In experiments on Ba(OH)2(H2O) (phase not stated), the formation enthalpy is -299 kcal/mol (298 K). Calculations on Ba(OH)2·H2O (Pmc21) with r2SCAN+rVV10 yield an energy of formation of -1.66 eV per atom. With r²SCAN, we obtain for Al2GeO4 (Ama2) an energy of formation of -2.62 eV per atom. As measured, MoO3 (Pnma) has a formation enthalpy of -754.3 kJ/mol. Calculations on MoO3 (Pnma) with r²SCAN yield an energy of formation of -2.07 eV per atom. With r²SCAN, we obtain for PrBi2O4Cl (P4/mmm) an energy of formation of -2.14 eV per atom. Calculations on ScAlTe3 (Ama2) with r2SCAN+rVV10 yield an energy of formation of -0.97 eV per atom. With r²SCAN, we obtain for La2MgO4 (Cmce) an energy of formation of -3.44 eV per atom. With r²SCAN, we obtain for SrZnAs2O7 (P21/c) an energy of formation of -1.91 eV per atom. With r2SCAN+rVV10, we obtain for ZrSeS (P21/m) an energy of formation of -1.68 eV per atom.